Calculated properties

Calculations on rhombohedral InCu₂RuY₄ [R-3m] with r2SCAN yield an average volume per atom of 22.0 Å³ per atom.

With HSE06, we obtain for trigonal V₂MnBaO₈ [P-3] a calculated E_gap of 3.67 eV.

Calculations on orthorhombic Sn₃InBa₄ [Pmm2] with r2SCAN yield a total DOS at the Fermi energy calculated with SOC of 0.40 per eV per atom.

With r²SCAN+rVV10, we obtain for trigonal Hg₃PCl₃ [P-3m1] a calculated E_g^dir (with SOC) of 1.82 eV.

Calculations on RbK3Cd2Sn2 [Pm] with r2SCAN yield a shortest Cd–Sn distance of 2.78 Å, a shortest K–Sn distance of 3.72 Å, a nearest-neighbour spacing d(K–K) of 3.79 Å and a shortest Rb–K distance of 3.80 Å.

With r2SCAN, we obtain for tetragonal CuIr₃La₂Sb₄ [P-4m2] an electronic density of states at the Fermi level N(E_F) of 0.42 per eV per atom.

Calculations on rhombohedral Sc₈CP₃Se₃ [R-3m] with r2SCAN yield an ε_2 at 3 eV excluding the intraband (Drude) term of 8.6 and an ε_2 at 5 eV excluding the intraband (Drude) term of 8.1.

With r²SCAN+rVV10, we obtain for trigonal ZrCdI₆ [P-31m] a calculated E_g^dir (with SOC) of 1.64 eV.